Simulation summary

Within PBEsol ΔSCF on r2SCAN+rVV10 geometries, an O atom (in a molecule with no bond to the surface; bonded to H and C; accepting an H bond from O, donating an H bond to O) of intact adsorbed EtOH on trimethylsilylated α-cristobalite SiO$_{2}$(101) (2.4 OSiMe3/nm², 2.4 OH/nm²) (adsorbed at an areal density of 0.61/nm²) (remark: its lab check passed, but had no case like this; one of several forms of this termination) is found to have a BE(O 1s) relative to E$_{vac}$ of the surface prior to adsorption (single-line experimental calibration) of 537.57 eV and an O 1s BE shift from the substrate signal of 0.34 eV.